r2SCAN meta-GGA gives the (110) surface of Ag9Cu in C2/m, no. 12 (t_film = 11.2 Å) a vacuum work function of 4.1 eV. DFT (PBEsol) gives the (110) surface of Mg4NiRh in P4/mmm, no. 123 (t_film = 4.4 Å) a vacuum work function of 3.7 eV. HSE06 hybrid DFT gives the (010) surface of ruthenium monoboride in Immm, no. 71 (t_film = 12.3 Å) a vacuum work function of 5.5 eV. DFT (PBEsol) gives the (100) surface of Ba3Ga2Pd2 in Immm, no. 71 (t_film = 8.7 Å) a vacuum work function of 2.8 eV. rev-vdW-DF2 gives the (100) surface of PtSrZn in P4/nmm, no. 129 (t_film = 6.5 Å) a vacuum work function of 3.5 eV. DFT (PBEsol) gives the (001) surface of Au2Cu2PdZn2 in C2/m, no. 12 (t_film = 6.3 Å) a vacuum work function of 4.8 eV. DFT-LDA predicts that the (001) surface of Pd3AsSe in C2/m (12.8 Å film) has a vacuum work function of 5.2 eV. r2SCAN meta-GGA gives the (001) surface of Mo4V in C2/m, no. 12 (t_film = 5.3 Å) a vacuum work function of 3.8 eV. DFT-LDA gives the (110) surface of neptunium diantimonide in Cmce, no. 64 (t_film = 8.6 Å) a vacuum work function of 4.0 eV. HISS gives a (11-20) film of OZr3 (around 11 angstroms thick, outermost zirconium swapped out for titanium) (remark: doubtful: this k-mesh is coarse for a metal) a vacuum work function of 2.9 eV. r2SCAN+D4 gives the (100) surface of AgCu9 in C2/m (12.1 Å film) a vacuum work function of 4.3 eV. HSEsol predicts that the (110) surface of B1 americium phosphide (t_film = 10.0 Å) has a vacuum work function of 3.4 eV. r2SCAN+SOC gives the (10-10) surface of AuCa3Ge2In3 in P-62m, no. 189 (t_film = 12.7 Å) a vacuum work function of 3.2 eV. r2SCAN meta-GGA gives the (110) surface of Co2Fe3Mn2 in C2/m, no. 12 (t_film = 11.4 Å) a vacuum work function of 4.2 eV. r2SCAN+rVV10 gives the (010) surface of CV3 in Pnma, no. 62 (t_film = 6.5 Å) a vacuum work function of 4.2 eV. r2SCAN+D3(BJ) predicts that a sheet of S4SnTa in C2/m, no. 12 (layer count 2) (remark: doubtful) has a vacuum work function of 5.7 eV. HSE06 hybrid DFT gives the (110) surface of CoNi2Te2 in Ibam, no. 72 (t_film = 10.3 Å) a vacuum work function of 4.5 eV. r2SCAN meta-GGA predicts that a sheet of Zr2VS4Te2 (remark: doubtful) has a vacuum work function of 5.8 eV. HSE06 hybrid DFT gives the (100) surface of SrScP in P4/nmm (22.9 Å film) a vacuum work function of 3.1 eV. DFT (PBEsol) gives the (001) surface of Al6NbTi5 in Immm, no. 71 (t_film = 5.9 Å) a vacuum work function of 4.1 eV. DFT (PBEsol) gives the (11-20) surface of AuIn2Ni in P-3m1, no. 164 (t_film = 4.2 Å) a vacuum work function of 4.3 eV. HSE06 hybrid DFT gives the (010) surface of Nb2O8TiW in Cmmm, no. 65 (t_film = 6.9 Å) (remark: doubtful) a vacuum work function of 4.0 eV. SG4 predicts that the (100) surface of YCo2Ge2 in P4/nmm (4.0 Å film) has a vacuum work function of 4.1 eV. r2SCAN+rVV10 predicts that the (101) surface of Co2Sb2Sr in I4/mmm, no. 139 (t_film = 8.0 Å) has a vacuum work function of 4.8 eV.